Within r²SCAN, Y2Cu2In3 (C2/m, monoclinic) is found to have a resistivity × MFP, worst axis of 30.8 ×10⁻¹⁶ Ω m².
Within r²SCAN, ZrAl2Ge2 (Cmcm) is found to have a resistivity × MFP, worst axis of 27.5 ×10⁻¹⁶ Ω m².
Within r²SCAN, La3Fe (P-1, triclinic) is found to have a resistivity × MFP, worst axis of 39.4 ×10⁻¹⁶ Ω m².
NbCo2Ni (R-3m, rhombohedral) was studied in r²SCAN, where its resistivity × MFP, worst axis equals 25.6 ×10⁻¹⁶ Ω m² and its transport spin polarization P_t equals -30 %.
Within r2SCAN+rVV10, SrAm2Se4 (I-42d, tetragonal) is found to have a resistivity × MFP, worst axis of 103 ×10⁻¹⁶ Ω m² and a transport spin polarization P_t of 100 %.
Within r²SCAN, Ca3Pt6SiB2 (R-3m, rhombohedral) is found to have a resistivity × MFP, worst axis of 22.3 ×10⁻¹⁶ Ω m².
TlCu6S4 (I4/mmm, tetragonal) was studied in r²SCAN, where its resistivity × MFP, worst axis equals 142 ×10⁻¹⁶ Ω m².
Sr2Cu7Al12 (P-3) was studied in r²SCAN, where its resistivity × MFP, worst axis equals 22.0 ×10⁻¹⁶ Ω m².
Mg5Ag3In (P63/mcm, hexagonal) was studied in r²SCAN, where its resistivity × MFP, worst axis equals 16.6 ×10⁻¹⁶ Ω m².
Within r²SCAN, NdMgPt (P-62m, hexagonal) is found to have a resistivity × MFP, worst axis of 20.6 ×10⁻¹⁶ Ω m².
Within r²SCAN, NbVB4 (Immm, orthorhombic) is found to have a resistivity × MFP, worst axis of 13.9 ×10⁻¹⁶ Ω m².
Within r²SCAN, Nb12WAl3 (Pmmm, orthorhombic) is found to have a resistivity × MFP, worst axis of 18.5 ×10⁻¹⁶ Ω m².
MgPd4Te (Amm2, orthorhombic) was studied in r²SCAN, where its resistivity × MFP, worst axis equals 19.7 ×10⁻¹⁶ Ω m².
Within r²SCAN, Hf3Fe8Ga (R3m, rhombohedral) is found to have a resistivity × MFP, worst axis of 23.1 ×10⁻¹⁶ Ω m² and a transport spin polarization P_t of 43 %.
Mg4NiPd2 (R-3m, rhombohedral) was studied in r²SCAN, where its resistivity × MFP, worst axis equals 12.4 ×10⁻¹⁶ Ω m².
V2Ni3Ga (Cmmm) was studied in r²SCAN, where its resistivity × MFP, worst axis equals 20.6 ×10⁻¹⁶ Ω m² and its transport spin polarization P_t equals -12 %.
Within r²SCAN, Mo8Fe (I4/mmm, tetragonal) is found to have a resistivity × MFP, worst axis of 17.5 ×10⁻¹⁶ Ω m².
Within r²SCAN, Ca2Pd6SiB (R-3m) is found to have a resistivity × MFP, worst axis of 26.3 ×10⁻¹⁶ Ω m².
La2NiAu (Pmn21) was studied in r²SCAN, where its resistivity × MFP, worst axis equals 23.9 ×10⁻¹⁶ Ω m².
Within r²SCAN, Li4SrYb2P4 (Immm) is found to have a resistivity × MFP, worst axis of 678 ×10⁻¹⁶ Ω m² and a transport spin polarization P_t of 67 %.
Ni8Ga2B (Immm) was studied in r²SCAN, where its resistivity × MFP, worst axis equals 20.4 ×10⁻¹⁶ Ω m².
Within r²SCAN, NbRh2Al3 (P4/mmm, tetragonal) is found to have a resistivity × MFP, worst axis of 19.0 ×10⁻¹⁶ Ω m².
Within r²SCAN, Mg3Ru2Ga3 (P-62m) is found to have a resistivity × MFP, worst axis of 15.8 ×10⁻¹⁶ Ω m².
ScTaC (Pmmn, orthorhombic) was studied in r²SCAN, where its resistivity × MFP, worst axis equals 79.3 ×10⁻¹⁶ Ω m².
Within r²SCAN, Ti4WAu3 (P4/mmm, tetragonal) is found to have a resistivity × MFP, worst axis of 19.3 ×10⁻¹⁶ Ω m² and a transport spin polarization P_t of -33 %.
ScMnRu (Imma, orthorhombic) was studied in r²SCAN, where its resistivity × MFP, worst axis equals 19.2 ×10⁻¹⁶ Ω m².
Ni8Pt2Sn (C2/m, monoclinic) was studied in r²SCAN, where its resistivity × MFP, worst axis equals 13.1 ×10⁻¹⁶ Ω m² and its transport spin polarization P_t equals 65 %.
MgCu4Al3 (P4/mmm, tetragonal) was studied in r²SCAN, where its resistivity × MFP, worst axis equals 11.8 ×10⁻¹⁶ Ω m².
Ni9CuSn2 (P4/mmm, tetragonal) was studied in r²SCAN, where its resistivity × MFP, worst axis equals 15.8 ×10⁻¹⁶ Ω m² and its transport spin polarization P_t equals 27 %.
Within r²SCAN, Ni5ZnGa2 (Cmmm, orthorhombic) is found to have a resistivity × MFP, worst axis of 30.6 ×10⁻¹⁶ Ω m².
CoIr3 (R-3m, rhombohedral) was studied in r²SCAN, where its resistivity × MFP, worst axis equals 7.65 ×10⁻¹⁶ Ω m² and its transport spin polarization P_t equals 2 %.
Within r²SCAN, SrLaMg2Co (P4/mmm, tetragonal) is found to have a resistivity × MFP, worst axis of 36.8 ×10⁻¹⁶ Ω m².